r²SCAN + spin-orbit coupling gives free holes in rhombohedral ordered Cd$_{0.8}$Zn$_{0.2}$S [R3m, rhombohedral] a Seebeck coefficient α for a doping density of 1e+18/cm³ at 900 K of 731 μV/K, a Seebeck coefficient α for a doping density of 1e+19/cm³ at 900 K of 533 μV/K, a Seebeck coefficient α for a doping density of 1e+20/cm³ at 900 K of 338 μV/K and a Seebeck coefficient α for a doping density of 1e+21/cm³ at 900 K of 165 μV/K. HSE06 + spin-orbit coupling predicts that free holes in tetragonal molybdenum(VI) oxide (MoO$_{3}$) [P4/nmm, tetragonal] has a Seebeck coefficient α for a doping density of 1e+18/cm³ at 900 K of -258 μV/K, a Seebeck coefficient α for a doping density of 1e+19/cm³ at 900 K of 394 μV/K, a Seebeck coefficient α for a doping density of 1e+20/cm³ at 900 K of 346 μV/K and a Seebeck coefficient α for a doping density of 1e+21/cm³ at 900 K of 151 μV/K. r²SCAN + spin-orbit coupling gives free carriers (electrons) in cubic ordered GaAs$_{0.875}$P$_{0.125}$ [F$\bar{4}$3m, cubic] a Seebeck coefficient α for a doping density of 1e+18/cm³ at 900 K of -416 μV/K, a Seebeck coefficient α for a doping density of 1e+19/cm³ at 900 K of -268 μV/K and a Seebeck coefficient α for a doping density of 1e+20/cm³ at 900 K of -191 μV/K. HSE06 + spin-orbit coupling gives free carriers (electrons) in trigonal BiRhTeO$_{6}$ [P$\bar{3}$1c, trigonal] a Seebeck coefficient α for a doping density of 1e+18/cm³ at 900 K of -714 μV/K, a Seebeck coefficient α for a doping density of 1e+19/cm³ at 900 K of -516 μV/K, a Seebeck coefficient α for a doping density of 1e+20/cm³ at 900 K of -319 μV/K and a Seebeck coefficient α for a doping density of 1e+21/cm³ at 900 K of -129 μV/K. r²SCAN + spin-orbit coupling gives free holes in tetragonal TiSnO$_{4}$ [I4$_{1}$md, tetragonal] a Seebeck coefficient α for a doping density of 1e+18/cm³ at 900 K of 712 μV/K, a Seebeck coefficient α for a doping density of 1e+19/cm³ at 900 K of 514 μV/K, a Seebeck coefficient α for a doping density of 1e+20/cm³ at 900 K of 318 μV/K and a Seebeck coefficient α for a doping density of 1e+21/cm³ at 900 K of 141 μV/K. HSE06 + spin-orbit coupling predicts that free carriers (electrons) in rhombohedral potassium magnesium carbonate (K$_{2}$Mg(CO$_{3}$)$_{2}$) [R$\bar{3}$m, rhombohedral] has a Seebeck coefficient α for a doping density of 1e+18/cm³ at 900 K of -644 μV/K, a Seebeck coefficient α for a doping density of 1e+19/cm³ at 900 K of -446 μV/K, a Seebeck coefficient α for a doping density of 1e+20/cm³ at 900 K of -253 μV/K and a Seebeck coefficient α for a doping density of 1e+21/cm³ at 900 K of -93 μV/K. HSE06 + spin-orbit coupling predicts that electrons in PON [I212121] has a Seebeck coefficient α for a doping density of 1e+18/cm³ at 900 K of -696 μV/K, a Seebeck coefficient α for a doping density of 1e+19/cm³ at 900 K of -499 μV/K, a Seebeck coefficient α for a doping density of 1e+20/cm³ at 900 K of -306 μV/K and a Seebeck coefficient α for a doping density of 1e+21/cm³ at 900 K of -139 μV/K. r²SCAN + spin-orbit coupling gives holes in SrAl2H2 [P-3m1] (remark: The undoped crystal's own electrons and holes change the coefficient by 10 μV/K or more up to 10²⁰ per cm³ at 300 K, up to 10²⁰ at 600 K and up to 10²⁰ at 900 K, and the second set's often at heavier doping and lower temperature too. Those values, of which some even have their sign reversed, hang on the overlap, and on giving electrons and holes the same relaxation time. r2SCAN can close a real gap. HSE06 gives these bands no gap) a Seebeck coefficient α for a doping density of 1e+18/cm³ at 900 K of -32 μV/K, a Seebeck coefficient α for a doping density of 1e+19/cm³ at 900 K of -31 μV/K, a Seebeck coefficient α for a doping density of 1e+20/cm³ at 900 K of -20 μV/K and a Seebeck coefficient α for a doping density of 1e+21/cm³ at 900 K of 49 μV/K.